GGA-PBEsol predicts that the point defect Bi_Pd (q = 0) (site 1 of 4) in BiPd9Hf2 (space group P4/mmm, tetragonal) (24-site supercell) has a density of states within about 0.4 eV of the Fermi energy of 0.322 states/eV per atom.

r²SCAN gives the point defect Fe_Co in Al2CoRh (space group Fm-3m, cubic) (sublattice concentration 1/8) a unit cell dimension a of 5.819 angstrom, a ⟨d⟩ from the doped site to its 8 NNs of 2.505 angstrom and a volume change per atom of 0.009 %.

r²SCAN predicts that Ti substituting for Zr (site 3 of 3) in Zr5C3N2 (space group C2/m) (1 in 15) has a unit cell dimension a of 5.683 angstrom, a b lattice parameter of 3.283 angstrom, a cell length c of 13.56 angstrom, a ⟨d⟩ from the doped site to its 6 NNs of 2.266 angstrom and a volume change per atom of -1.302 %.

DFT-LDA gives the point defect W_Sc in NbSc2Si2 (space group P4/mbm, tetragonal) (sublattice concentration 1/12) a density of states within about 0.4 eV of the Fermi energy of 0.758 states/eV per atom.